Simulation summary

## As dangling bond (backed by two Ga and one Al) with O in place of the As near the interface of Al2O3 on As-terminated GaAs(001), GaAs side of interface 2 with Al<sub>2</sub>O<sub>3</sub> (lower GaAs(001) face, As-terminated), distance 1.0 Å
HSE06 results
remark: one site in one model; not checked against measurements
passivation reaction energy (negative if exothermic) exchanging atoms with O2 molecules and grey As (Fermi level at mid-gap of GaAs): -1.58 eV